wurtzite gallium(III) nitride (space group P6₃mc, #186), Oᵢ, in the q = -2 charge state by GGA-PBEsol -> radial distance R of the 3 nearest Ga atoms from O 1.89 Å, stretching force constant between oxygen and each of its 3 nearest gallium atoms 8.7 eV/Å², radial distance R of the 3 nearest N atoms from O 2.35 Å, stretching force constant between oxygen and each of its 3 nearest nitrogen atoms 7.7 eV/Å², 4th to 6th shortest O–Ga interatomic distance 2.49 Å, bond-stretching force constant k between O and its 4th through 6th closest Ga atoms -1.6 eV/Å²
O_i in amorphous InGaZnO₄ with a low mass density of 5.24 g/cm³, peroxide dumbbell when relaxed at charge 0, O–In bonds of 2.15/2.43 Å at one end and 2.15/2.23 Å at the other, εF at CBM, vs. ½O₂ by HISS (remark: a learned potential made the glass; not checked against measurements, and a related check on crystals missed; a single hole may be bound too weakly; one site in one model; includes a lasting rearrangement of the glass) -> formation energy at charge -1 0.00 eV
third transition state in the aqueous oxidation of the Ge-Si bond of GeH(SiH3)(OH)-SiH3 (a cluster model of SiGe) by H2O2, 3 further explicit waters, etchant at 1 mol/L, multistep oxidation; at this point: Ge-O forms and O-O breaks by B3LYP-D4/C-PCM -> germanium–silicon separation along the bond to the leaving group 4.877 Å, imaginary frequency magnitude 377 cm⁻¹, Ge···O distance for the bond being formed 2.685 Å, entering group–reaction centre–leaving group angle 21 °
cluster of 5 Au atoms on the bare (0001) surface of α-Al₂O₃, unreacted on the surface by rev-vdW-DF2 (remark: the same calculation in r2SCAN+rVV10 missed its lab check; the flat form isn't level) -> energy of the heaped or upright form less the flat-lying form 0.14 eV
gas-phase reaction SiH3(SMe) → SiH3 + SMe by r²SCAN-D4//PBE0-D3(BJ) (remark: not checked against measurements) -> bond dissociation enthalpy at 298 K 330.7 kJ/mol
W/o-Hf₀.₅Zr₀.₅O₂/W stack in short circuit ((001)-oriented Pca2_1 film, (110)-oriented metal), 8 cation planes thick, ordered alloy, bcc W strained to fit the film, abrupt single-domain model, polarization counted from cubic fluorite, with 1/6 O added for each outermost cation at its top interface, at the bottom electrode by RPBE on r²SCAN+rVV10 geometries (remark: the same calculation in r2SCAN+rVV10 missed its lab check; includes any change in the interface's bonding) -> electron barrier change ΔΦn upon polarization switching (away from the electrode minus toward it) -0.26 eV
zinc-blende aluminum arsenide, S_As, in the q = +1 charge state by HSE06 (partly with r²SCAN force constants) + T-matrix (remark: not checked against measurements; the defect's scattering is probably a little low; a weak resonance can come from the cell's size) -> ν_res for phonon scattering 4.5 THz
non-crystalline In–Ga–Zn oxide with [In]:[Ga]:[Zn] = 5:1:3, In atom (bonded to 6 O; 2.59 Å from the defect) at interstitial H (charge -1; as a hydroxyl; nearest metals Zn at 2.4 Å, Ga at 2.5 Å, In at 2.6 Å, In at 2.7 Å and In at 2.8 Å) by LAK on r²SCAN geometries (remark: such values missed their lab check, which had only other elements; a learned potential made the glass; metals trap two of the electrons, and in HSE06 such forms are almost never as stable as charge +1) -> C_Q(¹¹⁵In) 185 MHz
gas-phase dissociative ionization e⁻ + Rh(allyl)(CO)3 → Rh(allyl)(CO)2⁺ + CO + 2 e⁻ by PBE0-D3(BJ)//ωB97X-D3(BJ) (remark: not checked against measurements) -> thermochemical threshold at 0 K 8.37 eV
PdBi (space group P6₃/mmc, #194), DFT-r2SCAN optimised crystal structure by r²SCAN with spin–orbit coupling -> ρ₀λ product along a (constant mean free path approximation) 11.6 ×10⁻¹⁶ Ω m², ρ₀λ product along c (constant mean free path approximation) 14.3 ×10⁻¹⁶ Ω m², ρλ product (constant mean free path, from the direction-averaged conductivity) 12.4 ×10⁻¹⁶ Ω m²
Li₂AgSn (space group F4̄3m, #216) by LAK (remark: not checked against measurements) -> combined area of the spin-up and spin-down Fermi surfaces 25.1 Å⁻², average carrier speed at the Fermi level 11.1 ×10⁵ m/s, N(EF) 0.252 states/(eV atom)
otherwise H-passivated Si(001)-2×1 surface with rebonded SB steps, reaction SiH3CH3(g) → SiH2CH3* + H* (dissociative adsorption) at the two atoms of the upper terrace's last dimer (bare Si and bare Si), in-plane supercell area 4.73 nm² by HSE06-D3(BJ)//r²SCAN+rVV10 (remark: r2SCAN+rVV10 missed its lab check on barriers) -> activation energy from the adsorbed state 0.15 eV, apparent activation energy (TS relative to the separated reactants) -0.27 eV, activation energy of the reverse reaction 2.12 eV, Ea,overall (largest energy increase from any state to a later one) 0.15 eV
clean W(110), C atom (in C5H15N2Si; bonded to 3 H and N; one of 4 alike) of reacted SiMe2(NMe2)2 (split into C5H15N2Si (on W) and CH3 (on W)), coverage = 0.88/nm2 by RPBE ΔSCF on r²SCAN+rVV10 geometries (remark: not checked against measurements; other products may be lower; the hole is probably overscreened in this small cell; a charge-transfer final state, so the main line may lie higher) -> binding-energy shift ΔEB of the C 1s level from that of C bound to 3 H and N in gaseous (CH3)2Si[N(CH3)2]2 after addition of the adsorbate-free surface's work function φ -0.13 eV
Rh₂Si (space group Pnma, #62), (102) facet, outer planes as cut: Rh/Rh/Rh/Rh at depths of 0.0/0.4/0.6/0.7 Å, axes: 5.5 × 3.9 × 7.4 Å by r²SCAN+rVV10//rev-vdW-DF2 (remark: not checked against measurements) -> work function Φ 4.62 eV
surface step SiCl₃OC(CH₃)(CHC(CH₃)(O))* → SiCl₂OC(CH₃)(CHC(CH₃)(O))* + Cl* on the Si-terminated CoSi₂(111) surface by RPBE//rev-vdW-DF2 (remark: not checked against measurements; a lower, chelated state may have been missed) -> reaction energy for separately adsorbed reactants and products -0.51 eV
single Ru atom adsorbed on a pseudomorphic Ag bilayer on Mo(110) by r²SCAN+rVV10 (remark: the added element's arrangement is assumed) -> nearest-neighbour distance to Ag at the preferred adsorption site 2.69 Å, zad − z_top(clean) at the lowest-energy site 1.89 Å, atoms-in-molecules (AIM) charge at the lowest-energy site 0.11 e, unsigned Hirshfeld spin moment of the adatom in its ground-state adsorption site 2.58 Bohr magnetons
vacancy-compensated Sc-doped Pca2₁ ZrO₂, Sc on 6.25% of cation sites and vacancies on 1.56% of O sites, in-plane cell vectors of the polar phase's (111) plane scaled by -2% biaxial strain, own orientation of lowest energy, one special quasi-random Zr₃₀Sc₂O₆₃ cell by GGA-PBEsol (remark: not checked against measurements) -> calculated bandgap (counting any defect levels) 3.37 eV
α-quartz SiO₂(0001) slab at a geminal hydroxyl coverage of 9.7 OH/nm², etch step (*O)SiCl3 + HCl(g) + H2O(g) → *OH + H2O(g) + SiCl4(g) (HCl breaking the last Si-O back bond, with H2O as the proton's relay; once the site has reacted with 1 HCl), A_cell = 1.44 nm² by HSE06-D3(BJ)//r²SCAN+rVV10 (remark: r2SCAN+rVV10 missed its lab check on barriers; a lower adsorbed state, with the proton already passed, may exist) -> activation energy from the adsorbed state 1.33 eV
clean Ru(0001), band of the wag of CH2 bonded to C and three Ru (mixed with the twist of CH2 bonded to C and three Ru; antisymmetric deformation of CH3 bonded to C; one mode per cell) at the reacting site before the step Et* + H* → C2H6 (earlier: C2H6 dissociates at a bond to H), 1.0 nm² per periodic cell by r²SCAN+rVV10 (remark: such values missed their lab check in r2SCAN+rVV10) -> harm. freq. 1427 cm⁻¹, harmonic freq. (deuterated, H → D) 1064 cm⁻¹
gaseous bis(N,N'-diisopropylacetamidinato)magnesium (Mg(iPr-amd)2), N atom (bonded to 2 C and Mg; one of 4 alike), free molecule by r²SCAN on r²SCAN+rVV10 geometries -> ground-state Bader charge of N -1.46 e, final-state Bader charge of N, including the core-hole charge -1.27 e
C54 titanium disilicide (space group Fddd, #70), Mn_Ti–Vac_Ti pair, lowest-energy structure on the migration pathway by GGA-PBEsol (remark: not checked against measurements) -> site-projected magnetic moment at the solute, μ_solute 0.0 Bohr magnetons, defect-induced change in total magnetic moment 0.0 Bohr magnetons
H interstitial near Si₃N₄ on both polar faces of Al₀.₂₅Ga₀.₇₅N, 3.6 Å into the Al0.25Ga0.75N from interface 1, the metal face, (0001), of Al0.25Ga0.75N against Si3N4, bonded to 1 N at charge +1, bonded to 1 Al + 2 Ga at charge -1 by HSE06 (remark: one site in one model) -> net spin moment of the cell at charge +1 0.00 Bohr magnetons, closest-neighbor bond length of the H atom, to N, charge state +1 1.011 Å, IAO partial charge on H (charge state +1) 0.25 e
bare NiAl(110), surface Ni atom (bonded to 6 Al and 4 Ni, and to I of the adsorbate; 0.1 Å below the adsorbate-free surface's top heavy atom; one of 2 alike) beside intact adsorbed SiH2I2, coverage 1.08 per nm² by RPBE ΔSCF on r²SCAN+rVV10 geometries (remark: its lab check passed, but had no case like this; partly dissociated, with a bond stretched by over 18%) -> Ni 2p3/2 BE (vs. EF, one-point calibration to experiment) 852.64 eV, Ni 2p3/2 CLS relative to the substrate component -0.23 eV
one phosphorus atom incorporated on the iridium sublattice of IrSi at 0.8 Å below the silicon-terminated (011) face, indexed with b < a < c, P off-site after relaxation by rev-vdW-DF2 (remark: this method missed its lab check on pure metals; metastable, as the impurity lies lower away from the site; reference state: a whole plane shifted sideways, so it may depend on the slab's size) -> energy of segregation from the corresponding site 3.5 Å deep to this site (negative if favorable) -0.78 eV